DFT results

Se for Si in the film (site 1, with 2 Ti and 4 Si as neighbours) at a contact of amorphous Ti0.50Si0.50 on Si, wide sample 4 by r2SCAN (our DFT code, on VASP's structure) → segregation energy from the bulk -2.67 eV, shift of the electron barrier 0.118 eV
substitutional P on Ge site 3 of plane 3, with 3 Ge and 1 Si nearest neighbors, in sample 3 of an amorphous Ti0.33(Si,Ge)0.67 contact to Si0.5Ge0.5 by HSE06 + SOC → segregation energy from the bulk -0.4 eV, shift of the electron barrier -0.840 eV
a-Ti0.50Si0.50/Si (wide contact sample 3, dopant: Ga_Si, plane 5, site 3, NN: 4 Si) by HSE06 + SOC → segregation energy from the bulk -0.94 eV, shift of the electron barrier 0.450 eV
B-doped a-Ti0.50Si0.50/Si contact (sample 6, dopant on Si site 3 in plane 3, with 4 Si neighbors) by HSE06 + SOC → segregation energy from the bulk -0.76 eV, shift of the electron barrier 0.510 eV
Sn for Si in plane 3 (site 2, with 1 Ge and 3 Si as neighbours) at a contact of amorphous Ti0.33(Si,Ge)0.67 on Si0.5Ge0.5, sample 4 by r2SCAN (VASP, relaxed, k points: 4, spin orbit: False) → segregation energy from the bulk -0.11 eV, shift of the electron barrier 0.011 eV, volume added by the dopant 7.98 Å³
Sn impurity occupying Si site 1 in the amorphous Ti0.50Si0.50 contact film on Si (sample 10, neighbouring atoms: 1 Ti and 3 Si) by HSE06 + SOC → segregation energy from the bulk -0.18 eV, shift of the electron barrier -0.02 eV
As-doped a-Ti0.50Si0.50/Si contact (sample 17, dopant on Si site 1 in plane 5, with 4 Si neighbors) by r2SCAN (our DFT code, on VASP's structure) → segregation energy from the bulk -0.33 eV, shift of the electron barrier -0.900 eV
In-doped a-Ti0.33Si0.67/Si contact (sample 2, dopant on Si site 4 in plane 3, with 4 Si neighbors) by r2SCAN (VASP, relaxed) → segregation energy from the bulk -0.85 eV, shift of the electron barrier 0.420 eV, volume added by the dopant 2.22 Å³
S substituting for Si in atomic layer 1 of the interface between amorphous Ti0.50Si0.50 and Si (site 2, coordinated by 2 Ti and 3 Si, sample 13) by r2SCAN (VASP, unrelaxed) → segregation energy from the bulk -1.14 eV, shift of the electron barrier -0.196 eV
As-doped a-Co0.50Si0.50/Si contact (sample 1, dopant on Si site 1 in plane 4, with 4 Si neighbors) by r2SCAN (VASP, unrelaxed, cells: 2, k points: 3, spin: False) → segregation energy from the bulk -0.74 eV, shift of the electron barrier -0.570 eV
wide sample 6 of the Si/amorphous Ti0.50Si0.50 interface with P in place of Si at site 5 of layer 1 (surrounded by 1 Ti and 4 Si) by r2SCAN (VASP, unrelaxed, cutoff ev: 450, datasets: semicore) → segregation energy from the bulk -0.4 eV, shift of the electron barrier -0.098 eV
Sn-doped a-Mo0.33Si0.67/Si contact (sample 2, dopant on Si site 3 in plane 4, with 4 Si neighbors) by HSE06 + SOC → segregation energy from the bulk 0.01 eV, shift of the electron barrier -0.025 eV
Se for Si in plane 3 (site 1, with 3 Ge and 1 Si as neighbours) at a contact of amorphous Ti0.33(Si,Ge)0.67 on Si0.5Ge0.5, sample 4 by r2SCAN (our DFT code, on VASP's structure, k points: 4) → segregation energy from the bulk -1.18 eV, shift of the electron barrier -0.544 eV
Al-doped a-Ti0.33Si0.67/Si contact (sample 2, dopant on Si site 4 in plane 3, with 4 Si neighbors) by HSE06 + SOC → segregation energy from the bulk -0.9 eV, shift of the electron barrier 0.550 eV
As-doped a-Ti0.50(Si,Ge)0.50/Si0.5Ge0.5 contact sample 12 (dopant on Si site 2, plane 3, coordination: 2 Ge + 2 Si) by r2SCAN (VASP, relaxed) → segregation energy from the bulk -0.65 eV, shift of the electron barrier -0.830 eV, volume added by the dopant 3.01 Å³
Sb-doped a-Ti0.50(Si,Ge)0.50/Si0.5Ge0.5 contact sample 15 (dopant on Si site 1, plane 1, coordination: 3 Ge + 1 Si) by HSE06 + SOC → segregation energy from the bulk -1.26 eV, shift of the electron barrier -0.380 eV
Sb for Si in plane 2 (site 1, with 4 Si as neighbours) at a contact of amorphous Mo0.33Si0.67 on Si, sample 4 by r2SCAN (VASP, relaxed) → segregation energy from the bulk -0.68 eV, shift of the electron barrier -0.395 eV, volume added by the dopant 8.33 Å³
C-doped a-Ti0.33(Si,Ge)0.67/Si0.5Ge0.5 contact (sample 2, dopant on Ge site 3 in plane 1, next to 1 Ti, 2 Ge and 1 Si) by HSE06 + SOC → segregation energy from the bulk 0.56 eV, shift of the electron barrier 0.02 eV
S impurity occupying Si site 1 in layer 4 of an amorphous Ti0.50(Si,Ge)0.50 contact to Si0.5Ge0.5 (2 Ge and 2 Si neighbors, wide sample 5) by HSE06 + SOC → segregation energy from the bulk -1.24 eV, shift of the electron barrier -0.444 eV
Se impurity occupying Si site 1 in the amorphous Hf0.50Si0.50 contact film on Si (sample 4, neighbouring atoms: 3 Hf and 3 Si) by HSE06 + SOC → segregation energy from the bulk -2.76 eV, shift of the electron barrier 0.017 eV
B substituting for Si in atomic layer 1 of the interface between amorphous Hf0.50Si0.50 and Si (site 2, coordinated by 3 Hf and 3 Si, sample 3) by r2SCAN (VASP, unrelaxed, spin orbit: False) → segregation energy from the bulk -1.30 eV, shift of the electron barrier 0.097 eV
B-doped a-Ti0.50(Si,Ge)0.50/Si0.5Ge0.5 contact (sample 4, dopant on Ge site 2 in plane 1, next to 2 Ti, 2 Ge and 2 Si) by HSE06 + SOC → segregation energy from the bulk -0.35 eV, shift of the electron barrier 0.067 eV
B substituting for Si in atomic layer 1 of the interface between amorphous Zr0.50Si0.50 and Si (site 2, coordinated by 4 Zr and 3 Si, sample 4) by r2SCAN (our DFT code, unrelaxed) → segregation energy from the bulk -1.11 eV, shift of the electron barrier 0.033 eV
Ga-doped a-Ni0.50(Si,Ge)0.50/Si0.5Ge0.5 contact sample 1 (dopant on Si site 2, plane 2, coordination: 2 Ge + 2 Si) by r2SCAN (our DFT code, on VASP's structure, k points: 4) → segregation energy from the bulk -0.35 eV, shift of the electron barrier 0.234 eV